NbIr2Cu (I4/mmm), (100) surface, 5.9 Å film by DFT-PBEsol → N(E) within ~0.2 eV of E_F 0.975 states/eV per atom